Calculated properties

Compound & Symmetry & System & Functional & Remark & Result \\
\hline
amorphous In-Ga-Zn-O (In:Ga:Zn = 2:2:1) & - & O atom (bonded to 2 In and 1 Ga; 3.84 Å from the defect) at interstitial H (charge -1; as a hydroxyl; nearest metals Ga at 2.7 Å, Zn at 2.7 Å, In at 2.9 Å, In at 2.9 Å and In at 3.1 Å) & HSE06 on r²SCAN geometries & such values missed their lab check; a learned potential made the glass; metals trap two of the electrons, and in HSE06 such forms are almost never as stable as charge +1 & quadrupole coupling C_Q of ¹⁷O 5.32 MHz \\
gas-phase dissociative electron attachment e⁻ + TaCl(OEt) → Ta(OEt)⁻ + Cl & - & - & PBE0-D3(BJ)//ωB97X-D3(BJ) & not checked against measurements; a ground state's spin is unsure & thermochemical threshold energy at 0 K 5.01 eV \\
otherwise clean AlN(11-20) & - & reaction NH2* → NH* + H* (decomposition of an adsorbed fragment; the group's H moves to a surface N atom that is three or more bonds from its site, and its N atom bonds to a surface Al atom that is two bonds from its site) at two bonded surface atoms (Al-NH2 and N-H), 1.07 nm² cell & r²SCAN+rVV10 & not checked against measurements & reaction energy 1.61 eV \\
bare W(100) surface & - & one impact of a neutral 25 eV He atom, incident along the normal, on a line that passes 1.29 Å from W at the top and 1.64 Å from W at the top, slab at 0 K, depths below the host's highest atom, negative above it & r²SCAN molecular dynamics & one trajectory, not a mean & kinetic energy of the slab (at 12.5 fs) 0.19 eV; kinetic energy of the slab (at 15.2 fs) 0.71 eV; kinetic energy of the slab (at 27.4 fs) 1.32 eV; kinetic energy of the slab (at 37.4 fs) 2.25 eV; kinetic energy of the slab (at 38.9 fs) 2.70 eV; kinetic energy of the slab (at 50 fs) 2.89 eV \\
non-crystalline In-Ga oxide of metal composition In:Ga = 3:1 & - & In atom (bonded to 5 O at 2.07 to 2.32 Å) (the lower in coupling of 2 such), defect-free, quenched sample 4 & HSE06 on r²SCAN geometries & such values missed their lab check, which had only other elements; a learned potential made the glass & quadrupole coupling C_Q of ¹¹⁵In -220 MHz \\
HCHO on O-precovered Ir(111) (quarter monolayer, fcc hollows, 2×2 periodicity) & - & coverage 0.98 per nm², reacted: split into CHO (on Ir and O) and H (on Ir), 1 C-H bond opened & vdW-DF2 & not checked against measurements; other products may be lower & reactive adsorption energy from the gas (negative if exothermic) -1.45 eV \\
one W atom on freestanding single-layer h-BN with an isolated B monovacancy & - & where it lands, in a periodic sheet of 71 atoms & r²SCAN+rVV10 & - & highest filled level relative to the vacuum (on the atom's side) -4.06 eV; lowest empty level relative to the vacuum (on the atom's side) -1.99 eV \\
gas-phase ion-pair dissociation e⁻ + PO₂Cl → PO₂⁺ + Cl⁻ + e⁻ & - & - & B2GP-PLYP-D3(BJ)//ωB97X-D3(BJ) & not checked against measurements & thermochemical threshold energy at 0 K 10.59 eV \\
acid hydrolysis of the Si–N bond of Si(OH)₂-NH in the Si(OH)₂NH(SiH₂NH) ring (silicon nitride cluster model) with H₃O⁺ in aqueous solution & - & 3 further explicit waters, etchant at 1 mol/L, associative path & PBE0-D3(BJ)/SMD//B3LYP-D4 & this method missed its lab check; the change with temperature is unreliable; ωB97M-V's Si-N barriers are far below those from measured etch rates & log10 of the Eyring rate per bond in s⁻¹ (80 °C, 1 mol/L of etchant) 10.1; log10 of the Eyring rate per bond in s⁻¹ (160 °C, 1 mol/L of etchant) 9.1 \\
dissociative attachment process e + NH₂Br → Br + NH₂⁻ in the gas phase & - & - & ωB97M-V//ωB97X-D3(BJ) & not checked against measurements & thermochemical threshold energy at 0 K 1.43 eV \\
rock-salt TiC & - & substitutional Mn on the Ti site & RPBE & not checked against measurements & isotropic principal value of the elastic dipole (positive if it expands the crystal) -4.5 eV \\
B1-phase ZnO with Mg occupying 58.3% of cation sites & - & stress-free, one quasi-random Mg28Zn20O48 cell & r²SCAN+rVV10 & - & volume per cation site 18.80 Å³ \\
anatase-phase TiO₂ in which 1 Ga and 1 V replace Ti atoms in a cell of 8 formula units & - & lowest arrangement found, stress-free, space group P-42m & r²SCAN+rVV10 & not checked against measurements & mean bond length of Ti 1.942 Å; effective coordination number of Ti 5.9; mean bond length of Ga 1.969 Å; effective coordination number of Ga 6; mean bond length of V 1.867 Å; effective coordination number of V 5.9 \\
Zn-for-Ti substitution in amorphous Ti₄₂C₁₇N₄₁ & - & mean over sites & PBEsol on r²SCAN geometries & not checked against measurements; a learned potential made the glass; some hops differ from the host atom's; sites were chosen for an easy hop of the host's atom & binding energy to a neighbouring Ti vacancy (positive if they attract) 0.32 eV \\
gaseous In(OEt)⁻ & - & doublet, anion of: ethoxoindium & ωB97X-D3(BJ) & - & Hirshfeld charge on the In atom -0.43 e; Hirshfeld charge on the ethoxo ligand -0.57 e; Hirshfeld spin population on the In atom 0.91; Hirshfeld spin population on the ethoxo ligand 0.09 \\
amorphous InGaZnO₄ with a low mass density of 5.24 g cm⁻³ & - & O atom (bonded to 1 In, 1 Ga and 1 Zn; 2.85 Å from the defect) at an O vacancy holding one H (charge -1; as H on metal; the missing O was bonded to 1 Ga and 2 Zn; nearest metals Zn at 1.3 Å, Zn at 1.6 Å, Ga at 1.7 Å, In at 3.1 Å and Zn at 3.5 Å) & HSE06 on r²SCAN geometries & such values missed their lab check; a learned potential made the glass; metals trap two of the electrons, and in HSE06 such forms are almost never as stable as charge +1 & quadrupole coupling C_Q of ¹⁷O 5.56 MHz \\
rhombohedral Sb₂Te₃ & - & substitutional Hf on the Sb site & DD-RSH-CAM & a further charge may be stable; this method missed its lab check & highest stable charge 1 e; lowest stable charge 0.00 e \\
the hcp Ru(0001) / one sheet of graphene / fcc Rh(111) junction & - & listed from the bottom up, matched at 13:16:13 surface cells, strained by up to 0.8%, each crystal's close-packed rows turned from the last one's by 14° then 14°, taking the sheet's zigzag rows & LAK + Landauer transport & the same calculation in r2SCAN missed its lab check on sharp joins of pure metals; an idealized interface; a layer is distorted or partly rebuilt & specific resistance 2.31 fΩ m²; mean electron reflection probability (incident from the lower Ru) 79.1 %; mean electron reflection probability (incident from the upper Rh) 84.2 %; Landauer conductance per area 0.3538 ×10¹⁵ S/m² \\
bare Cu(111) surface & - & tetrakis(dimethylamido)hafnium adsorbed on a full inhibitor layer of pyrrole (bound by pyrrole → C4H4N* + ½ H2; 4.0 per nm²), 1.48 nm² cell & transition-state theory on optB88-vdW//r²SCAN+rVV10 & not checked against measurements; with estimated vibrations & Arrhenius activation energy of molecular desorption (250 °C) 0.95 eV; log10 of the rate constant of molecular desorption in s⁻¹ (150 °C) 7.8; log10 of the rate constant of molecular desorption in s⁻¹ (250 °C) 10.0; log10 of the rate constant of molecular desorption in s⁻¹ (350 °C) 11.4 \\
O interstitial close to the Si(001)/Si₄O₅N₂ interface & - & 5.0 Å into the amorphous Si4O5N2 from interface 2, bonded to 1 N + 1 Si at charge 0, bonded to 2 Si at charge -2 & HISS & one site in one model; not converged with the cell's size; its depth differs with its charge; the same calculation in HSE06 missed its lab check & effective correlation energy U (charge -1) -0.49 eV \\
amorphous In-Ga-Zn-O (In:Ga:Zn = 3:1:2) & - & O atom (neighbours Ga at 1.91 Å (which has 4 O), In at 2.14 Å (5 O), In at 2.14 Å (5 O); 2.58 Å from the defect) at an O vacancy (charge +2; the missing O was bonded to 3 In; nearest metals In at 2.1 Å, In at 2.2 Å, In at 2.6 Å, In at 2.7 Å and Zn at 3.6 Å) & r²SCAN ΔSCF & not checked against measurements; a learned potential made the glass; without the cell's charged background, about 0.2 eV higher per unit of positive charge & core-level O 1s binding-energy shift (relative to its element's mean in the defect-free film) 0.69 eV \\
ordered Hf₀.₅Zr₀.₅O₂ & No. 4 & substitutional Ge on the Hf site, an ordered alloy & r²SCAN with HSE06 band edges & such peaks were too low in GaN & emission peak if radiative (hole capture at charge -2) 2.33 eV \\
non-crystalline SiBCN with 8 atom % H (represented by Si₂₈B₂₄N₅₄C₈H₁₀) & - & reaction B-C + H2O → B-OH + H-C of one molecule with one B-C bond, at one 1.61 Å bond picked as typical, with the attacked B bonded to 2 N and 1 C, and the leaving C to 1 B and 3 Si at angles of 102°, 110° and 132° to the bond & PBE0-D3(BJ) on r²SCAN+rVV10 geometries & barely checked against measurements; the glass is a bond-switching model; other bonds change too; this glass's gap and easiest reactions may be those of defects; probably about 0.2 eV too low, to judge by coupled cluster on molecules; a higher saddle may lie on the way & transition-state energy (relative to the free gas and the empty glass) 0.96 eV; activation barrier (from the molecule's lowest state beside the bond) 1.60 eV \\
LuAu₄ & No. 87 & r2SCAN structure & LAK & - & product ρλ of resistivity and mean free path (constant mean free path, along a) 16.2 ×10⁻¹⁶ Ω m²; product ρλ of resistivity and mean free path (constant mean free path, along c) 15.8 ×10⁻¹⁶ Ω m²; product ρλ of resistivity and mean free path (constant mean free path, from the conductivity's mean over directions) 16.1 ×10⁻¹⁶ Ω m² \\
perovskite SrTiO₃ with 2 Y substituting for Sr and 1 Sr vacancy per 4 formula units & - & lowest arrangement found, stress-free, space group Pm & r²SCAN+rVV10 & not checked against measurements & calculated band gap 3.00 eV \\
aqueous conversion of [Hg(NH3)3(H2O)2]²⁺ (trigonal bipyramidal, singlet) to [Hg(NH3)3(H2O)]²⁺ (tetrahedral, singlet) & - & balanced by liquid water & LC-ωPBE-D3(BJ)/SMD//B3LYP-D4 with no outer waters & not checked against measurements & standard Gibbs energy change at 25 °C -8.0 kJ/mol \\
an isolated pair of neutral He and Y atoms & - & lowest electronic state found, head-on collision, by centre-of-mass energy & scalar-relativistic Hartree-Fock & not checked against measurements & distance of closest approach (at 1000 eV) 0.2527 Å; distance of closest approach (at 3000 eV) 0.143 Å \\
reactant-complex minimum on the gas-phase potential energy surface for HfCl₄ + cyclo[OSiH₂OSiH₂OSiH₂] → Hf(OSiH₂OSiH₂OSiH₂Cl)Cl₃ & - & singlet; second reactant: a molecular model of a siloxane ring of three Si; surface modeled: silica & r²SCAN-D4//ωB97X-D3(BJ) & not checked against measurements & enthalpy at 298 K relative to the separated reactants -39.9 kJ/mol \\
amorphous In-Ga-Zn-O (In:Ga:Zn = 5:1:3) & - & O atom (bonded to 4 In; 3.97 Å from the defect) at an O vacancy (charge +2; the missing O was bonded to 4 In; nearest metals In at 2.1 Å, In at 2.4 Å, In at 2.5 Å, In at 2.6 Å and Zn at 3.7 Å) & r²SCAN & such values missed their lab check; a learned potential made the glass; the sign means little, as η is near 1 & quadrupole coupling C_Q of ¹⁷O -1.28 MHz; field-gradient asymmetry η 0.95 \\
CH3CH2CHC adsorbed on Ru(10-11) & - & - & optB88-vdW//rev-vdW-DF2 & the same calculation in rev-vdW-DF2 missed its lab check & formation energy (against CH4(g) and H2(g)) 2.17 eV \\
single Li adatom on free-standing pristine monolayer 1H-MoS₂ under 4% biaxial tensile strain & - & - & rev-vdW-DF2 on r²SCAN+rVV10 geometries & not checked against measurements; assumes that the spin changes freely & barrier to pass through the sheet from where it lands 3.64 eV \\
monoclinic HfO₂ & - & substitutional vanadium on the Hf site, charge +1 & r²SCAN & - & distance from V to O (the 4th nearest O) 1.99 Å; stretching force constant between V and O (the 4th nearest O) 0.9 eV/Å²; distance from V to O (the 5th nearest O) 2.04 Å; stretching force constant between V and O (the 5th nearest O) 0.5 eV/Å²; distance from V to O (the 6th nearest O) 2.30 Å; stretching force constant between V and O (the 6th nearest O) -3.1 eV/Å² \\